Simulation summary

- RuTiSr2O6 (space group P4/mmm), +1.5% shear strain between [100] and [001]: LDA net spin moment 0.00 μB/atom
- ScBN2 (space group P3m1): GGA-PBE calculated E_gap 2.07 eV
- NiAs-type NiTe (space group P63/mmc), -0.5% biaxial strain in the (0001) plane: GGA-PBEsol mean density of states in a window of roughly ±0.2 eV centred on EF 0.592 states/eV per atom, E_strained − E_unstrained 0.596 meV atom⁻¹, direction-averaged in-plane stress σip (positive for tension) -1.034 GPa
- normal spinel copper(II) gallate: MACE-MPA-0 (machine-learned potential) enthalpy of formation -1.58 eV atom⁻¹; vs measured: formation enthalpy -1228 kJ/mol (298 K)
- Al4Ga3As7 (space group R3m), R3m order with 43% unlike pairs: PET-OMAD-S+D3(BJ) (machine-learned potential) total energy minus that of the R3m configuration in which 29% of pairs are unlike 0.907 meV atom⁻¹
- brownmillerite In2Sr2O5, -0.8% uniaxial strain along [100]: r²SCAN E_strained − E_unstrained 0.376 meV atom⁻¹, stress along the uniaxial loading direction (positive for tension) -0.837 GPa
- Ag2SnBr6 (space group Fm-3m): r²SCAN average volume per atom 29.9 Å³ per atom
- SnWS2Se2 (space group P2/m), at 1 GPa: optB88-vdW mean density of states in a window of roughly ±0.2 eV centred on EF 0.396 states/eV per atom
- Cd2Sb2Te5 (space group P-3m1), +0.75% uniaxial strain along [11-20]: PBE+D3(BJ) calculated E_gap 0.00 eV
- Al2S2Te (space group I41md): LDA directionally averaged hole effective mass (harmonic mean) 1.569 m0
- NbHfS4, freestanding sheet, +2.4% uniaxial strain along a shortest lattice vector, other dimensions held: GGA-PBEsol vacuum work function 5.45 eV
- HfGeO4 (space group P-4m2): SevenNet-l3i5+D3(BJ) (machine-learned potential) enthalpy of formation -2.42 eV atom⁻¹